* bronze-phase TiO₂, +2.4% uniaxial strain along [010]: LDA mean electron effective mass 2.15 m_e; vs experiment: unstrained TiO2 (anatase, I41/amd): electron mass = 1 m_e (smallest effective mass, slightly oxygen-deficient)
* monoclinic ordered W₀.₅Mo₀.₅S₁.₇₅Se₀.₂₅ [Pm]: PBE+D3(BJ) (remark: doubtful: the k-points may have missed a band edge, or a crossing of bands) mean electron effective mass 0.61 m_e
* orthorhombic ordered W₀.₂₅Mo₀.₇₅Te₂ [Pmm2]: GLLB-SC (remark: doubtful) mean electron effective mass 0.49 m_e
* rhombohedral LiBiO₃ [R3̄], on the lattice of LiNbO3: r²SCAN mean electron effective mass 0.41 m_e
* W2S3Se [P3m1], +1% uniaxial strain along [11-20]: GLLB-SC (remark: doubtful) mean electron effective mass 0.52 m_e
* tetragonal CsKMnF₄ [I4mm]: PBEsol+U mean electron effective mass 0.47 m_e
* InGa3P4 [R3m], +3% biaxial strain in the (0001) plane: GGA-PBEsol mean electron effective mass 0.13 m_e
* CaCN2 [R-3m]: optB88-vdW mean electron effective mass 0.61 m_e
* monoclinic ordered K₀.₅Rb₀.₅YCdAs₂ [Cm], +3% biaxial strain in the (001) plane: GGA-PBEsol (remark: doubtful) mean electron effective mass 0.35 m_e
* GeSiO4 [P21/c], +1.5% uniaxial strain along [001], other dimensions held: GGA-PBEsol mean electron effective mass 0.34 m_e
* Ba2YNbO6 [Fm-3m], +1.5% uniaxial strain along [111]: PW91 (remark: doubtful) mean electron effective mass 0.68 m_e
* monoclinic Ta₂O₅ [Cm], -0.8% uniaxial strain along [001]: GGA-PBE mean electron effective mass 2.30 m_e
* rhombohedral RbBiF₆ [R3̄]: LDA mean electron effective mass 0.97 m_e
* orthorhombic Ag₆Cl₅I [Cmmm]: GGA-PBE mean electron effective mass 0.24 m_e
* tetragonal LaPbAlTiO₆ [P4/nmm]: AM05 mean electron effective mass 0.59 m_e
* LiScCoH5 [P4/nmm]: PW91 (remark: doubtful: the gap is so narrow that the bands may be inverted) mean electron effective mass 0.49 m_e
* tetragonal KBiGe₂O₆ [I4̄2m]: r²SCAN+rVV10 mean electron effective mass 0.41 m_e
* trigonal SnSi₅ [P3m1]: r²SCAN (remark: doubtful: the gap is so narrow that the bands may be inverted) mean electron effective mass 0.29 m_e
* orthorhombic AlBAs₂ [I2₁2₁2₁]: GGA-PBEsol mean electron effective mass 0.34 m_e
* monoclinic ordered LiGa₀.₅Al₀.₅O₂ [C2/m], -1.5% biaxial strain in the (010) plane: GGA-PBEsol mean electron effective mass 0.48 m_e
* rhombohedral YGaN₂ [R3̄m], on the lattice of ScGaN2: optB88-vdW mean electron effective mass 0.38 m_e
* orthorhombic PAsO₄ [Pnma]: PBE+D3(BJ) mean electron effective mass 1.22 m_e
* KBa4P3O [I4/mcm]: revPBE+D3(BJ) mean electron effective mass 0.79 m_e
* tetragonal ordered SrHf₀.₅Ti₀.₅O₃ [P4/mmm], -3% uniaxial strain along [100]: GGA-PBE mean electron effective mass 0.59 m_e